{"compound": "the second intermediate in the aqueous cleavage of the Si-Ge bond of SiH2(OH)-GeH3 (a cluster model of SiGe) by F⁻", "system": "3 further explicit waters, etchant at 1 mol/L, associative path; at this point: with the bond broken and a new group on the center", "method": "B3LYP-D4/C-PCM", "Si-Ge distance (bond to the leaving group) [Å]": 4.401, "Si-F distance (new bond) [Å]": 1.638, "angle between the new bond and the bond to the leaving group [degrees]": 83}
{"compound": "second transition state in the aqueous oxidation of the Si-Ge bond of SiH(GeH3)F-GeH3 (a cluster model of SiGe) by peracetic acid", "system": "3 further explicit waters, etchant at 1 mol/L, multistep oxidation; at this point: Ge-O forms, Si-Ge breaks, O-O breaks and 2 H transfers", "method": "B3LYP-D4/C-PCM", "Si-Ge distance (bond to the leaving group) [Å]": 2.493, "magnitude of the imaginary frequency [cm-1]": 493}
{"compound": "first intermediate in Si–Ge bond rupture by aqueous OH⁻ attack on a SiF3–GeH3 cluster representing SiGe", "system": "3 further explicit waters, etchant at 1 mol/L, associative path; at this point: adduct", "method": "B3LYP-D4/C-PCM", "Si-Ge distance (bond to the leaving group) [Å]": 2.390, "Si-O distance (new bond) [Å]": 1.873, "angle between the new bond and the bond to the leaving group [degrees]": 92}
{"compound": "TS1 for Si–Ge bond cleavage in SiH2(GeH3)-GeH3 (SiGe cluster model) by aqueous HF2⁻", "system": "3 further explicit waters, etchant at 1 mol/L, associative path; at this point: Si-F forms", "method": "B3LYP-D4/C-PCM", "Si-Ge distance (bond to the leaving group) [Å]": 2.477, "magnitude of the imaginary frequency [cm-1]": 67, "Si-F distance (forming bond) [Å]": 2.062, "angle between the forming bond and the bond to the leaving group [degrees]": 177}
{"compound": "second intermediate in the aqueous oxidation of the Si-Ge bond of Si(OH)3-GeH3 (a cluster model of SiGe) by peracetic acid", "system": "3 further explicit waters, etchant at 1 mol/L, multistep oxidation; at this point: adduct", "method": "B3LYP-D4/C-PCM", "Si-Ge distance (bond to the leaving group) [Å]": 2.409}
{"compound": "second intermediate in the aqueous cleavage of the Si-Ge bond of SiH2(GeH3)-GeH3 (a cluster model of SiGe) by HF2⁻ with NH4⁺", "system": "3 further explicit waters, etchant at 1 mol/L, its parts already together, associative path; at this point: with the bond broken and a new group on the center", "method": "B3LYP-D4/C-PCM", "Si-Ge distance (bond to the leaving group) [Å]": 3.498, "Si-F distance (new bond) [Å]": 1.684, "angle between the new bond and the bond to the leaving group [degrees]": 160}
{"compound": "the second transition state in the aqueous cleavage of the Si-Ge bond of SiH2(GeH3)-GeH3 (a cluster model of SiGe) by HF", "system": "3 further explicit waters, etchant at 1 mol/L, associative path; at this point: Si-Ge breaks", "method": "B3LYP-D4/C-PCM", "Si-Ge distance (bond to the leaving group) [Å]": 2.879, "magnitude of the imaginary frequency [cm-1]": 69}
{"compound": "intermediate in the aqueous oxidation of the Si-Ge bond of SiH(GeH3)(OH)-GeH3 (a cluster model of SiGe) by HO2⁻", "system": "3 further explicit waters, etchant at 1 mol/L, multistep oxidation; at this point: adduct", "method": "B3LYP-D4/C-PCM", "Si-Ge distance (bond to the leaving group) [Å]": 2.553}
{"compound": "first intermediate in Si–Ge bond rupture by aqueous OH⁻ attack on a SiH2F–GeH3 cluster representing SiGe", "system": "3 further explicit waters, etchant at 1 mol/L, associative path; at this point: adduct", "method": "B3LYP-D4/C-PCM", "Si-Ge distance (bond to the leaving group) [Å]": 2.409, "Si-O distance (new bond) [Å]": 1.807, "angle between the new bond and the bond to the leaving group [degrees]": 95}
{"compound": "the first transition state in the aqueous cleavage of the Si-Ge bond of Si(OH)3-GeH3 (a cluster model of SiGe) by HF2⁻", "system": "3 further explicit waters, etchant at 1 mol/L, associative path; at this point: Si-F forms and H transfer", "method": "B3LYP-D4/C-PCM", "Si-Ge distance (bond to the leaving group) [Å]": 2.383, "magnitude of the imaginary frequency [cm-1]": 104, "Si-F distance (forming bond) [Å]": 2.118, "angle between the forming bond and the bond to the leaving group [degrees]": 80}
{"compound": "third transition state in the aqueous cleavage of the Si-Ge bond of SiH(GeH3)(SiH3)-GeH3 (a cluster model of SiGe) by water", "system": "3 further explicit waters, in pure water, associative path; at this point: 2 H transfers", "method": "B3LYP-D4/C-PCM", "Si-Ge distance (bond to the leaving group) [Å]": 4.073, "magnitude of the imaginary frequency [cm-1]": 1290}
{"compound": "the third intermediate in the aqueous cleavage of the Si-Ge bond of SiH(GeH3)(OH)-GeH3 (a cluster model of SiGe) by HF2⁻", "system": "3 further explicit waters, etchant at 1 mol/L, associative path; at this point: with the bond broken and a new group on the center", "method": "B3LYP-D4/C-PCM", "Si-Ge distance (bond to the leaving group) [Å]": 5.910}
{"compound": "the first intermediate in the aqueous cleavage of the Si-Ge bond of Si(OSiH3)2(GeH3)-GeH3 (a cluster model of SiGe under its native oxide) by F⁻", "system": "3 further explicit waters, etchant at 1 mol/L, associative path; at this point: adduct", "method": "B3LYP-D4/C-PCM", "Si-Ge distance (bond to the leaving group) [Å]": 2.407, "Si-F distance (new bond) [Å]": 1.826, "angle between the new bond and the bond to the leaving group [degrees]": 88}
{"compound": "gaseous Si(GeH3)F3", "system": "name: trifluoro(germyl)silane", "method": "ωB97X-D3(BJ)", "Si-Ge distance [Å]": 2.352, "Si-F distance (center to ligand) [Å]": 1.586, "F-Si-F angle [degrees]": 107, "F-Si-Ge angle [degrees]": 112}
{"compound": "first intermediate in the aqueous cleavage of the Si-Ge bond of SiH2(OH)-Ge(GeH3)3 (a cluster model of SiGe) by F⁻", "system": "3 further explicit waters, etchant at 1 mol/L, associative path; at this point: adduct", "method": "B3LYP-D4/C-PCM", "Si-Ge distance (bond to the leaving group) [Å]": 2.552, "Si-F distance (new bond) [Å]": 1.772, "angle between the new bond and the bond to the leaving group [degrees]": 176}
{"compound": "Si(GeH3)2F-GeH3 cluster model of SiGe at the second transition state of Si–Ge bond hydrolysis by liquid water", "system": "3 further explicit waters, in pure water, associative path; at this point: Si-Ge breaks", "method": "B3LYP-D4/C-PCM", "Si-Ge distance (bond to the leaving group) [Å]": 3.554, "magnitude of the imaginary frequency [cm-1]": 42}